Relaxed structures from a DFT study of Zn on Ga's site at the Ga core of the 30° Shockley partial in GaSb (F-43m)

They can include metastable forms and reference structures, such as a clean host or a free molecule. Learned potentials proposed many of the starting structures, and made any amorphous part.

The defect in the perfect supercell (Ga287Sb288Zn), relaxed in r2SCAN:
576
Lattice="22.5373 -21.2484 0 22.5373 21.2484 0 0 0 17.3492" pbc="T T T"
Sb 22.535 -18.593 0
Ga 25.038 -17.707 0.001
Sb 17.529 -15.051 0.001
Sb 25.04 -15.051 0
Ga 20.033 -14.165 0
Ga 27.544 -14.165 0.001
Sb 12.521 -11.51 0.001
Sb 20.034 -11.508 0
Sb 27.545 -11.51 0.001
Ga 15.024 -10.626 0
Ga 22.538 -10.623 0.001
Sb 15.025 -7.968 0
Sb 22.538 -7.966 0
Sb 30.049 -7.968 0.003
Ga 10.015 -7.083 0
Ga 17.529 -7.083 0
Ga 25.043 -7.084 0
Sb 10.016 -4.426 0
Sb 17.53 -4.425 0
Sb 25.045 -4.427 -0.001
Ga 5.004 -3.541 0
Ga 12.52 -3.541 0
Ga 20.035 -3.541 0
Sb 5.007 -0.884 0
Sb 12.521 -0.884 -0.001
Sb 20.035 -0.884 -0.001
Sb 27.55 -0.888 -0.001
Sb 35.058 -0.887 0.003
Sb 42.568 -0.888 0
Ga 7.51 0.001 0
Ga 15.025 0.002 0
Ga 22.54 0 -0.001
Ga 30.056 -0.006 -0.001
Ga 37.561 -0.004 -0.001
Sb 7.512 2.658 0
Sb 15.025 2.658 -0.001
Sb 30.052 2.652 -0.001
Sb 37.563 2.655 0.001
Ga 10.016 3.545 0
Ga 17.529 3.545 -0.002
Ga 25.043 3.541 -0.001
Ga 32.555 3.539 0.001
Ga 40.066 3.54 0.001
Sb 10.018 6.201 -0.001
Sb 25.041 6.198 -0.001
Sb 32.554 6.197 0.001
Ga 20.03 7.088 -0.001
Ga 27.545 7.082 0.001
Ga 35.058 7.08 0.001
Sb 27.544 9.739 0
Ga 22.532 10.626 0.001
Ga 30.048 10.624 0.001
Ga 15.031 10.653 0.013
Sb 30.049 13.281 0
Ga 17.502 14.147 0.014
Ga 25.036 14.165 0
Sb 25.038 16.823 0
Ga 20.017 17.7 -0.001
Ga 22.532 21.247 0.001
Ga 36.337 -7.105 2.149
Ga 21.283 -17.707 2.169
Sb 21.284 -15.05 2.169
Sb 28.799 -15.049 2.168
Ga 16.276 -14.167 2.17
Ga 23.788 -14.165 2.169
Sb 16.277 -11.509 2.169
Sb 23.789 -11.509 2.169
Sb 31.306 -11.507 2.166
Ga 11.268 -10.626 2.169
Ga 18.781 -10.624 2.169
Ga 26.294 -10.625 2.169
Sb 11.268 -7.968 2.168
Sb 18.781 -7.966 2.169
Sb 26.292 -7.968 2.171
Sb 33.816 -7.963 2.156
Ga 13.772 -7.083 2.169
Ga 21.286 -7.082 2.169
Ga 28.797 -7.087 2.168
Sb 6.259 -4.426 2.168
Sb 13.773 -4.426 2.168
Sb 21.288 -4.425 2.168
Sb 28.805 -4.429 2.166
Sb 36.307 -4.439 2.155
Ga 31.314 -3.552 2.158
Ga 38.809 -3.553 2.16
Ga 8.762 -3.541 2.169
Ga 16.277 -3.54 2.169
Ga 23.793 -3.542 2.169
Sb 1.251 -0.885 2.169
Sb 8.764 -0.884 2.168
Sb 16.278 -0.883 2.168
Sb 23.792 -0.885 2.167
Sb 31.307 -0.892 2.167
Sb 38.813 -0.892 2.167
Ga 3.754 0 2.169
Ga 11.268 0.001 2.168
Ga 18.782 0.001 2.168
Ga 26.297 -0.002 2.167
Ga 33.809 -0.001 2.168
Ga 41.314 -0.004 2.168
Sb 3.756 2.657 2.168
Sb 11.269 2.658 2.168
Sb 18.782 2.658 2.167
Sb 26.295 2.655 2.167
Sb 33.806 2.656 2.171
Sb 41.318 2.655 2.169
Ga 6.259 3.543 2.169
Ga 13.772 3.545 2.168
Ga 21.286 3.543 2.167
Ga 28.8 3.538 2.168
Ga 36.31 3.538 2.17
Sb 13.773 6.201 2.165
Sb 21.285 6.2 2.166
Sb 28.798 6.196 2.168
Sb 36.31 6.197 2.17
Ga 8.765 7.086 2.167
Ga 16.279 7.082 2.171
Ga 23.789 7.084 2.168
Ga 31.302 7.082 2.17
Sb 16.278 9.733 2.168
Sb 23.788 9.741 2.168
Sb 31.301 9.739 2.169
Ga 11.275 10.63 2.159
Ga 18.778 10.626 2.17
Ga 26.291 10.624 2.17
Sb 18.788 13.282 2.169
Sb 26.292 13.281 2.168
Ga 21.287 14.165 2.172
Ga 28.795 14.166 2.169
Sb 21.282 16.822 2.166
Ga 23.784 17.706 2.169
Sb 22.536 -18.592 4.337
Ga 25.04 -17.707 4.338
Sb 17.529 -15.051 4.338
Sb 25.042 -15.05 4.337
Ga 20.032 -14.165 4.338
Ga 27.546 -14.165 4.337
Sb 12.521 -11.509 4.338
Sb 20.033 -11.508 4.338
Sb 27.548 -11.509 4.337
Ga 15.024 -10.624 4.338
Ga 22.538 -10.623 4.338
Ga 30.053 -10.625 4.335
Sb 15.024 -7.967 4.337
Sb 22.537 -7.967 4.338
Sb 30.054 -7.969 4.335
Ga 10.015 -7.083 4.337
Ga 17.528 -7.082 4.337
Ga 25.041 -7.084 4.339
Ga 32.563 -7.091 4.327
Sb 10.016 -4.426 4.337
Sb 17.53 -4.424 4.337
Sb 25.045 -4.427 4.337
Sb 32.56 -4.431 4.333
Sb 40.064 -4.429 4.333
Ga 35.067 -3.551 4.327
Ga 5.006 -3.541 4.338
Ga 12.52 -3.541 4.337
Ga 20.035 -3.54 4.337
Ga 27.552 -3.546 4.335
Sb 5.008 -0.884 4.337
Sb 12.521 -0.884 4.337
Sb 20.035 -0.884 4.336
Sb 27.549 -0.888 4.335
Sb 35.06 -0.89 4.336
Sb 42.569 -0.887 4.337
Ga -0.003 -0.001 4.338
Ga 7.511 0.002 4.337
Ga 15.025 0.002 4.337
Ga 22.54 0 4.336
Ga 30.055 -0.006 4.335
Ga 37.563 -0.006 4.336
Sb 7.513 2.658 4.337
Sb 15.025 2.659 4.337
Sb 22.539 2.657 4.335
Sb 30.052 2.653 4.337
Sb 37.562 2.653 4.339
Ga 10.017 3.544 4.337
Ga 17.531 3.541 4.338
Ga 25.043 3.541 4.336
Ga 32.555 3.541 4.339
Ga 40.065 3.539 4.338
Sb 10.018 6.2 4.336
Sb 17.531 6.196 4.338
Sb 25.042 6.197 4.336
Sb 32.554 6.198 4.339
Ga 12.523 7.088 4.335
Ga 20.034 7.084 4.337
Ga 27.546 7.081 4.338
Ga 35.058 7.081 4.339
Sb 12.523 9.743 4.332
Sb 20.034 9.74 4.337
Sb 27.546 9.739 4.337
Ga 15.029 10.625 4.335
Ga 22.537 10.625 4.338
Ga 30.048 10.624 4.338
Sb 15.024 13.281 4.338
Sb 22.541 13.281 4.339
Sb 30.049 13.281 4.337
Ga 17.529 14.16 4.335
Ga 25.042 14.166 4.34
Sb 25.04 16.823 4.337
Ga 20.029 17.703 4.337
Ga 21.283 -17.707 6.506
Sb 21.285 -15.05 6.506
Sb 28.799 -15.049 6.506
Ga 16.276 -14.167 6.507
Ga 23.789 -14.165 6.506
Sb 16.277 -11.509 6.506
Sb 23.791 -11.509 6.506
Sb 31.305 -11.507 6.505
Ga 11.268 -10.624 6.507
Ga 18.78 -10.623 6.506
Ga 26.296 -10.624 6.507
Sb 11.268 -7.967 6.506
Sb 18.779 -7.966 6.506
Sb 26.297 -7.968 6.505
Sb 33.809 -7.966 6.505
Ga 13.771 -7.082 6.506
Ga 21.283 -7.082 6.506
Ga 28.804 -7.087 6.506
Ga 36.316 -7.088 6.505
Sb 6.26 -4.426 6.506
Sb 13.773 -4.425 6.506
Sb 21.287 -4.425 6.506
Sb 28.803 -4.429 6.504
Sb 36.309 -4.429 6.505
Ga 8.763 -3.541 6.506
Ga 16.277 -3.54 6.506
Ga 23.793 -3.542 6.506
Ga 31.31 -3.549 6.504
Ga 38.814 -3.549 6.506
Sb 1.251 -0.885 6.506
Sb 8.765 -0.884 6.506
Sb 16.278 -0.883 6.506
Sb 23.792 -0.886 6.504
Sb 31.305 -0.89 6.505
Sb 38.813 -0.889 6.506
Ga 3.754 0 6.506
Ga 11.268 0.002 6.506
Ga 18.783 0 6.506
Ga 26.297 -0.003 6.505
Ga 33.81 -0.007 6.507
Ga 41.316 -0.003 6.507
Sb 3.756 2.657 6.506
Sb 11.269 2.659 6.506
Sb 18.784 2.655 6.505
Sb 26.295 2.655 6.504
Sb 33.807 2.653 6.506
Sb 41.318 2.655 6.506
Ga 6.26 3.543 6.506
Ga 13.773 3.545 6.506
Ga 21.287 3.542 6.505
Ga 28.8 3.538 6.506
Ga 36.31 3.538 6.508
Sb 13.773 6.201 6.505
Sb 21.287 6.198 6.505
Sb 28.799 6.196 6.506
Sb 36.31 6.196 6.507
Ga 8.766 7.085 6.506
Ga 16.278 7.083 6.506
Ga 23.791 7.082 6.506
Ga 31.301 7.084 6.507
Sb 16.278 9.739 6.505
Sb 23.791 9.739 6.506
Sb 31.301 9.741 6.506
Ga 11.274 10.625 6.505
Ga 18.781 10.625 6.506
Ga 26.293 10.624 6.507
Sb 18.782 13.282 6.505
Sb 26.296 13.281 6.507
Ga 21.284 14.165 6.507
Ga 28.798 14.166 6.507
Sb 21.283 16.823 6.507
Ga 23.786 17.706 6.507
Sb 22.536 -18.592 8.675
Ga 25.04 -17.707 8.675
Sb 17.529 -15.051 8.675
Sb 25.042 -15.05 8.674
Ga 20.032 -14.165 8.675
Ga 27.546 -14.165 8.675
Sb 12.52 -11.509 8.675
Sb 20.033 -11.508 8.674
Sb 27.548 -11.509 8.675
Ga 15.024 -10.624 8.675
Ga 22.537 -10.624 8.675
Ga 30.054 -10.624 8.677
Sb 15.024 -7.967 8.675
Sb 22.536 -7.967 8.673
Sb 30.055 -7.967 8.676
Ga 10.015 -7.082 8.676
Ga 17.528 -7.082 8.675
Ga 25.041 -7.085 8.673
Ga 32.564 -7.089 8.683
Sb 10.016 -4.425 8.675
Sb 17.529 -4.425 8.674
Sb 25.045 -4.428 8.674
Sb 32.559 -4.43 8.676
Sb 40.063 -4.428 8.678
Ga 35.066 -3.552 8.684
Ga 5.005 -3.541 8.675
Ga 12.52 -3.54 8.675
Ga 20.034 -3.541 8.675
Ga 27.551 -3.545 8.674
Sb 5.008 -0.884 8.675
Sb 12.521 -0.883 8.674
Sb 20.035 -0.884 8.674
Sb 27.549 -0.888 8.673
Sb 35.059 -0.891 8.676
Sb 42.568 -0.886 8.676
Ga -0.003 -0.001 8.676
Ga 7.511 0.001 8.675
Ga 15.025 0.003 8.675
Ga 22.54 0 8.674
Ga 30.054 -0.005 8.675
Ga 37.562 -0.006 8.677
Sb 7.513 2.658 8.675
Sb 15.025 2.659 8.675
Sb 22.539 2.656 8.674
Sb 30.052 2.653 8.674
Sb 37.562 2.653 8.676
Ga 10.017 3.545 8.675
Ga 17.531 3.541 8.674
Ga 25.044 3.54 8.674
Ga 32.555 3.541 8.674
Ga 40.065 3.539 8.676
Sb 10.018 6.201 8.675
Sb 17.531 6.196 8.673
Sb 25.043 6.197 8.675
Sb 32.553 6.199 8.675
Ga 12.522 7.088 8.675
Ga 20.034 7.084 8.673
Ga 27.546 7.082 8.675
Ga 35.057 7.082 8.675
Sb 12.522 9.743 8.677
Sb 20.034 9.74 8.674
Sb 27.546 9.739 8.675
Ga 15.028 10.625 8.675
Ga 22.537 10.625 8.675
Ga 30.049 10.624 8.676
Sb 15.024 13.281 8.672
Sb 22.54 13.281 8.674
Sb 30.05 13.281 8.676
Ga 17.528 14.161 8.675
Ga 25.042 14.165 8.675
Sb 25.04 16.822 8.675
Ga 20.028 17.704 8.677
Ga 21.283 -17.708 10.844
Sb 21.284 -15.051 10.843
Sb 28.799 -15.049 10.844
Ga 16.276 -14.166 10.844
Ga 23.788 -14.166 10.843
Sb 16.277 -11.509 10.843
Sb 23.789 -11.509 10.843
Sb 31.307 -11.506 10.845
Ga 11.268 -10.625 10.844
Ga 18.781 -10.624 10.844
Ga 26.293 -10.625 10.844
Sb 11.268 -7.967 10.844
Sb 18.781 -7.966 10.843
Sb 26.291 -7.969 10.841
Ga 13.772 -7.083 10.844
Ga 21.285 -7.083 10.844
Ga 28.796 -7.087 10.844
Sb 6.259 -4.426 10.844
Sb 13.773 -4.426 10.843
Sb 21.287 -4.426 10.843
Sb 28.803 -4.429 10.842
Ga 8.762 -3.541 10.844
Ga 16.277 -3.54 10.844
Ga 23.792 -3.543 10.843
Sb 1.251 -0.885 10.844
Sb 8.764 -0.884 10.843
Sb 16.278 -0.883 10.843
Sb 23.793 -0.886 10.842
Sb 31.306 -0.89 10.843
Sb 38.813 -0.891 10.845
Ga 3.753 0 10.843
Ga 11.268 0.002 10.843
Ga 18.782 0.001 10.843
Ga 26.298 -0.003 10.843
Ga 33.809 0.001 10.844
Ga 41.314 -0.004 10.845
Sb 3.756 2.657 10.843
Sb 11.269 2.658 10.843
Sb 18.782 2.658 10.843
Sb 26.296 2.654 10.842
Sb 33.806 2.658 10.842
Sb 41.317 2.655 10.844
Ga 6.259 3.543 10.843
Ga 13.772 3.546 10.844
Ga 21.286 3.543 10.843
Ga 28.8 3.539 10.844
Ga 36.31 3.54 10.845
Sb 13.773 6.202 10.844
Sb 21.285 6.199 10.843
Sb 28.798 6.196 10.844
Sb 36.31 6.198 10.843
Ga 8.766 7.087 10.845
Ga 16.279 7.083 10.84
Ga 23.789 7.084 10.843
Ga 31.301 7.082 10.845
Sb 16.277 9.735 10.842
Sb 23.788 9.74 10.844
Sb 31.301 9.74 10.844
Ga 18.778 10.627 10.842
Ga 26.292 10.624 10.844
Sb 18.786 13.283 10.842
Sb 26.292 13.281 10.844
Ga 21.285 14.165 10.841
Ga 28.795 14.166 10.844
Sb 21.281 16.823 10.847
Ga 23.784 17.706 10.844
Sb 33.815 -7.962 10.853
Ga 36.336 -7.104 10.861
Sb 36.307 -4.438 10.854
Ga 31.312 -3.55 10.852
Ga 38.809 -3.553 10.852
Ga 11.275 10.631 10.851
Sb 22.535 -18.593 13.012
Ga 25.039 -17.708 13.012
Sb 17.529 -15.051 13.012
Sb 25.04 -15.051 13.011
Ga 20.033 -14.165 13.012
Ga 27.544 -14.165 13.012
Sb 12.521 -11.51 13.012
Sb 20.033 -11.508 13.012
Sb 27.546 -11.51 13.011
Ga 15.024 -10.625 13.012
Ga 22.538 -10.624 13.012
Ga 30.05 -10.623 13.015
Sb 15.025 -7.968 13.012
Sb 22.538 -7.967 13.012
Sb 30.048 -7.967 13.007
Ga 10.015 -7.083 13.013
Ga 17.529 -7.083 13.012
Ga 25.042 -7.084 13.012
Ga 32.558 -7.104 13.04
Sb 10.016 -4.426 13.012
Sb 17.53 -4.426 13.012
Sb 25.045 -4.427 13.011
Sb 32.568 -4.439 13.012
Sb 40.057 -4.438 13.021
Ga 5.004 -3.541 13.012
Ga 12.52 -3.541 13.012
Ga 20.034 -3.541 13.012
Ga 27.551 -3.546 13.013
Ga 35.075 -3.543 13.039
Sb 5.007 -0.884 13.012
Sb 12.521 -0.884 13.012
Sb 20.035 -0.885 13.011
Sb 27.55 -0.888 13.011
Sb 35.057 -0.885 13.008
Sb 42.568 -0.888 13.013
Ga 7.51 0.001 13.012
Ga 15.024 0.002 13.012
Ga 22.54 0 13.011
Ga 30.056 -0.005 13.013
Ga 37.561 -0.004 13.015
Sb 7.512 2.658 13.012
Sb 15.025 2.659 13.012
Sb 22.539 2.657 13.011
Sb 30.052 2.653 13.012
Sb 37.563 2.654 13.012
Ga 10.016 3.545 13.012
Ga 17.529 3.545 13.012
Ga 25.043 3.541 13.011
Ga 32.555 3.54 13.013
Ga 40.065 3.54 13.013
Sb 10.018 6.201 13.013
Sb 17.527 6.201 13.012
Sb 25.041 6.198 13.011
Sb 32.554 6.198 13.013
Ga 12.52 7.096 13.013
Ga 20.03 7.087 13.011
Ga 27.545 7.082 13.013
Ga 35.058 7.081 13.013
Sb 12.527 9.75 13.02
Sb 20.029 9.743 13.013
Sb 27.544 9.739 13.012
Ga 22.532 10.626 13.012
Ga 30.048 10.624 13.013
Ga 15.032 10.653 13.001
Sb 15.007 13.292 13.042
Sb 22.534 13.283 13.014
Sb 30.049 13.281 13.013
Ga 17.5 14.145 13
Ga 25.037 14.165 13.013
Sb 25.038 16.822 13.013
Ga 20.017 17.701 13.015
Ga 22.532 21.246 13.012
Ga 21.285 -17.704 15.181
Sb 28.794 -15.053 15.181
Sb 21.286 -15.048 15.18
Ga 16.276 -14.168 15.181
Ga 23.789 -14.164 15.181
Sb 16.277 -11.51 15.18
Sb 23.79 -11.508 15.18
Sb 31.301 -11.514 15.181
Ga 11.268 -10.626 15.182
Ga 18.781 -10.624 15.181
Ga 26.295 -10.624 15.181
Ga 33.792 -10.595 15.179
Sb 11.268 -7.968 15.181
Sb 18.781 -7.967 15.18
Sb 26.295 -7.968 15.18
Sb 33.845 -7.957 15.179
Ga 13.772 -7.084 15.181
Ga 21.286 -7.083 15.181
Ga 28.801 -7.088 15.181
Zn 36.312 -7.086 15.181
Sb 36.311 -4.466 15.179
Sb 6.259 -4.425 15.18
Sb 13.773 -4.426 15.18
Sb 21.287 -4.426 15.18
Sb 28.805 -4.43 15.179
Ga 31.315 -3.553 15.178
Ga 8.762 -3.541 15.181
Ga 16.277 -3.541 15.181
Ga 23.792 -3.543 15.181
Ga 38.778 -3.541 15.18
Sb 1.248 -0.886 15.181
Sb 8.764 -0.884 15.18
Sb 16.278 -0.884 15.18
Sb 23.792 -0.886 15.179
Sb 31.307 -0.893 15.18
Sb 38.819 -0.884 15.181
Ga 3.751 -0.001 15.181
Ga 11.268 0.002 15.181
Ga 18.782 0.001 15.18
Ga 26.297 -0.003 15.18
Ga 33.811 -0.005 15.181
Ga 41.316 0.002 15.182
Sb 3.753 2.655 15.181
Sb 11.269 2.658 15.18
Sb 18.782 2.658 15.179
Sb 26.295 2.655 15.179
Sb 33.806 2.654 15.181
Sb 41.32 2.659 15.181
Ga 6.256 3.54 15.181
Ga 13.772 3.546 15.18
Ga 21.286 3.544 15.179
Ga 28.8 3.539 15.181
Ga 36.31 3.537 15.182
Sb 13.773 6.202 15.179
Sb 21.284 6.2 15.179
Sb 28.798 6.196 15.181
Sb 36.31 6.196 15.181
Ga 8.759 7.082 15.181
Ga 16.274 7.097 15.18
Ga 23.788 7.085 15.18
Ga 31.301 7.082 15.182
Sb 23.786 9.741 15.18
Sb 31.301 9.739 15.181
Sb 16.266 9.75 15.181
Ga 18.769 10.632 15.18
Ga 26.29 10.624 15.181
Sb 18.766 13.288 15.181
Sb 26.292 13.281 15.181
Ga 21.269 14.162 15.181
Ga 28.795 14.166 15.182
Sb 21.279 16.821 15.181
Ga 23.781 17.705 15.181
Ga 30.049 -10.624 17.347
Ga 32.56 -7.106 17.318
Sb 32.568 -4.44 17.344
Sb 40.056 -4.437 17.339
Ga 27.552 -3.546 17.347
Ga 35.076 -3.545 17.32
Sb 22.538 2.657 17.347
Sb 17.527 6.201 17.346
Ga 12.521 7.096 17.347
Sb 12.527 9.749 17.338
Sb 20.029 9.743 17.346
Sb 15.01 13.291 17.316
Sb 22.534 13.283 17.347
